At the r²SCAN level, ZnSbF5 in No. 9 shows an elastic constant C46 of 3.3 GPa.
At the r2SCAN+U+rVV10 level, CoC2O4·4H2O in P-1 shows an elastic constant C11 of 35.6 GPa, an elastic constant C12 of 21.9 GPa, an elastic constant C13 of 17.0 GPa, an elastic constant C22 of 67.4 GPa, an elastic constant C23 of 37.2 GPa and an elastic constant C33 of 42.4 GPa.
At the r2SCAN+rVV10 level, TaNb2Se4S2 in Cm shows an elastic constant C44 of 9.4 GPa, an elastic constant C55 of 9.4 GPa, an elastic constant C66 of 58.5 GPa, an elastic constant C15 of -0.7 GPa, an elastic constant C25 of 0.7 GPa and an elastic constant C35 of -0.1 GPa.
According to r²SCAN, SrZnAl in No. 12 has an elastic constant C46 of 10.5 GPa.